r2SCAN+rVV10 predicts that a monoclinic As1 Ga3 Se2 Te1(10-1) slab [Cm, #8] has a surface energy of 0.6 J/m2.
r2SCAN+rVV10 gives a hexagonal Cd1 Mg2 Se2 Te1(21-30) slab [P63mc, #186] a surface energy of 0.5 J/m2.
r2SCAN+U predicts that the (10-10) surface of Na2BaMnV2O8 [P-3] has a surface energy of 0.8 J/m2.
r2SCAN predicts that a cubic lanthanum hexaboride(110) slab [Pm-3m, #221] has a surface energy of 2.0 J/m2.
r2SCAN predicts that a tetragonal Cu1 Hg2 In1 S4(103) slab [I-4, #82] has a surface energy of 0.4 J/m2.
r2SCAN predicts that a one-dimensional long-period superstructure PdCu3(112) slab [P4/mmm, #123] has a surface energy of 1.8 J/m2.
r2SCAN gives a monoclinic Ga1 Ir2 Y2(001) slab [C2/c, #15] a surface energy of 1.5 J/m2.
r2SCAN predicts that a monoclinic Ba5 Ga4 Se10(110) slab [C2, #5] has a surface energy of 0.4 J/m2.
r2SCAN+rVV10 predicts that the (11-23) surface of CdIn4As4S [R3m] has a surface energy of 0.8 J/m2.
r2SCAN predicts that the (001) surface of Nb2NiAs [P21/m] (no spin) has a surface energy of 2.1 J/m2.
r2SCAN predicts that a hexagonal Bi2 Ho6 Ni1(10-10) slab [P-62m, #189] has a surface energy of 0.9 J/m2.
r2SCAN+rVV10 predicts that a hexagonal La4 Pt3 Te1(10-12) slab [P63/mmc, #194] has a surface energy of 1.1 J/m2.
r2SCAN predicts that a monoclinic Al1 Fe3 Mn4(31-2) slab [Cm, #8] has a surface energy of 1.9 J/m2.
r2SCAN gives a monoclinic Cu7 Ga8 Li1 O16(120) slab [C2/m, #12] a surface energy of 0.8 J/m2.
r2SCAN+rVV10 predicts that a trigonal Al1 Bi1 O6 Te1(0001) slab [P312, #149] has a surface energy of 1.0 J/m2.
r2SCAN predicts that the (103) surface of BaNi2P2 [I4/mmm] (no spin) has a surface energy of 0.7 J/m2.